{"compound": "pristine Ir(111)", "system": "surface Ir atom (bonded to 9 Ir, and to N of the adsorbate; 0.1 Å above the adsorbate-free surface's top heavy atom; one of 3 alike) beside adsorbed atomic N, coverage 0.98 × 10¹⁴ cm⁻²", "method": "r2SCAN ΔSCF on r2SCAN+rVV10 geometries", "Ir 4f7/2 XPS peak position on a Fermi-referenced binding-energy scale calibrated with one measured line [eV]": 60.75, "binding energy offset of the iridium 4f7/2 photoemission peak from the substrate's own peak [eV]": -0.05, "initial-state contribution to the Ir 4f7/2 core-level shift relative to the substrate peak [eV]": -0.10, "final-state term of ΔEB(Ir 4f7/2) relative to the substrate peak [eV]": 0.05}